Computed values

HSE06 on r2SCAN geometries run on a-In–Ga–Zn–O with cation ratio In:Ga:Zn = 2:1:3, O atom (neighbours Ga at 1.86 Å (which has 4 O), In at 2.16 Å (5 O), In at 2.23 Å (6 O), In at 2.33 Å (6 O); 2.77 Å from the defect) at an O vacancy (charge +1; the missing O was bonded to 2 In, 1 Ga and 1 Zn; nearest metals Ga at 1.8 Å, In at 2.3 Å, In at 2.4 Å, Zn at 2.5 Å and Ga at 3.2 Å) (remark: a learned potential made the glass; it may ionize in a larger cell; this form is never the stable one in HSE06) finished: site-projected s spin magnetisation (PAW sphere) = 0.007 electrons, p spin population ρp inside the atom's PAW sphere = 0.035 electrons
r²SCAN run on a-In–Ga–Zn–O with cation ratio In:Ga:Zn = 5:1:6, O atom (neighbours Zn at 1.95 Å (which has 4 O), Zn at 1.95 Å (4 O), Zn at 2.02 Å (4 O), In at 2.26 Å (6 O); 2.46 Å from the defect) at an O vacancy holding two H (charge +1; as two H on metals; the missing O was bonded to 2 In and 1 Ga; nearest metals Ga at 1.7 Å, In at 2.1 Å, Zn at 3.1 Å, In at 3.3 Å and Zn at 3.3 Å) (remark: a learned potential made the glass; the structure isn't a minimum in HSE06; this form is never the stable one in HSE06) finished: site-projected s spin magnetisation (PAW sphere) = 0.005 electrons, p spin population ρp inside the atom's PAW sphere = 0.098 electrons
r²SCAN run on amorphous InGaZnO4 (cooled at 3 K/ps), O atom (neighbours Ga at 1.85 Å (which has 4 O), Ga at 1.96 Å (4 O), In at 2.17 Å (6 O); 2.79 Å from the defect) at an O vacancy (charge +1; the missing O was bonded to 1 Ga and 2 Zn; nearest metals Ga at 1.5 Å, Zn at 2.0 Å, Zn at 2.0 Å, Ga at 2.9 Å and Ga at 3.0 Å) (remark: a learned potential made the glass; this form is never the stable one in HSE06) finished: site-projected s spin magnetisation (PAW sphere) = 0.004 electrons, p spin population ρp inside the atom's PAW sphere = 0.049 electrons
r²SCAN run on amorphous Ga-Zn-O with Ga:Zn = 1:1, O atom (neighbours Ga at 1.80 Å (which has 4 O), Ga at 1.86 Å (3 O), Zn at 2.03 Å (5 O); 3.07 Å from the defect) at an O vacancy (charge +1; the missing O was bonded to 2 Ga and 1 Zn; nearest metals Ga at 1.7 Å, Ga at 2.9 Å, Zn at 3.0 Å, Ga at 3.0 Å and Ga at 3.7 Å) (remark: a learned potential made the glass; this form is never the stable one in HSE06) finished: site-projected s spin magnetisation (PAW sphere) = 0.006 electrons, p spin population ρp inside the atom's PAW sphere = 0.044 electrons
HSE06 on r2SCAN geometries run on a-In–Ga–Zn–O with cation ratio In:Ga:Zn = 1:1:2, In atom (neighbours O at 2.10, 2.16, 2.17, 2.18, 2.23 and 2.30 Å; nearest metal Zn at 3.11 Å; 3.36 Å from the defect) at interstitial H (charge 0; as H on metal; nearest metals Zn at 1.7 Å, In at 1.8 Å, Zn at 2.7 Å, Ga at 3.3 Å and In at 3.4 Å) (remark: a learned potential made the glass; the structure isn't a minimum in HSE06; this form is never the stable one in HSE06) finished: site-projected s spin magnetisation (PAW sphere) = -0.004 electrons, p spin population ρp inside the atom's PAW sphere = -0.004 electrons, d-orbital spin population in the atom's PAW sphere = 0.001 electrons
r²SCAN run on amorphous Ga2O3, Ga atom (neighbours O at 1.87, 1.93, 1.96, 1.96 and 2.19 Å; nearest metal Ga at 2.96 Å; 4.47 Å from the defect) at an O vacancy holding two H (charge +1; as one H on metal and a hydroxyl; the missing O was bonded to 3 Ga; nearest metals Ga at 1.9 Å, Ga at 1.9 Å, Ga at 2.5 Å, Ga at 3.3 Å and Ga at 3.5 Å) (remark: a learned potential made the glass; this form is never the stable one in HSE06) finished: site-projected s spin magnetisation (PAW sphere) = 0.005 electrons, p spin population ρp inside the atom's PAW sphere = 0.001 electrons, d-orbital spin population in the atom's PAW sphere = 0.001 electrons
LAK on r2SCAN geometries run on amorphous In-Zn-O with In:Zn = 1:1, Zn atom (neighbours O at 1.86, 1.93 and 2.12 Å; nearest metal In at 2.89 Å; 1.92 Å from the defect) at an O vacancy (charge +1; the missing O was bonded to 2 In and 2 Zn; nearest metals Zn at 1.9 Å, In at 2.0 Å, In at 2.1 Å, Zn at 2.3 Å and Zn at 3.1 Å) (remark: a learned potential made the glass; it may ionize in a larger cell; this form is never the stable one in HSE06) finished: site-projected s spin magnetisation (PAW sphere) = 0.025 electrons, p spin population ρp inside the atom's PAW sphere = 0.036 electrons, d-orbital spin population in the atom's PAW sphere = 0.013 electrons
LAK on r2SCAN geometries run on a-In–Ga–Zn–O with cation ratio In:Ga:Zn = 1:3:6, Zn atom (neighbours O at 1.93, 1.95 and 2.09 Å; nearest metal Ga at 2.68 Å; 4.52 Å from the defect) at an O vacancy holding one H (charge 0; as H on metal; the missing O was bonded to 1 Ga and 3 Zn; nearest metals Ga at 1.8 Å, Zn at 2.0 Å, Zn at 2.0 Å, Zn at 2.6 Å and In at 3.3 Å) (remark: a learned potential made the glass; this form is never the stable one in HSE06) finished: site-projected s spin magnetisation (PAW sphere) = 0.009 electrons, p spin population ρp inside the atom's PAW sphere = 0.031 electrons, d-orbital spin population in the atom's PAW sphere = 0.032 electrons